Calculated properties

interstitial C inside the layer in free-standing monolayer 2H-MoSe2 / rev-vdW-DF2 (remark: the same atoms are lower as another defect; not checked against measurements) / binding energy of the free neutral atom to the sheet (positive if bound) 4.27 eV
free-standing 2H-WSe2 monolayer with an Pt interstitial inside the layer / r²SCAN+rVV10 (remark: the same atoms are lower as another defect; not checked against measurements) / binding energy of the free neutral atom to the sheet (positive if bound) 1.69 eV
intralayer Zr interstitial in free-standing monolayer 1T-ZrSe2 / rev-vdW-DF2 (remark: depends on the cell's size; the same atoms are lower as another defect; not checked against measurements) / binding energy of the free neutral atom to the sheet (positive if bound) 5.80 eV
an adatom of In on free-standing monolayer 2H-MoS2 / rev-vdW-DF2 (remark: depends on the cell's size; a carrier spreads over the cell; not checked against measurements) / binding energy of the free neutral atom to the sheet (positive if bound) 1.37 eV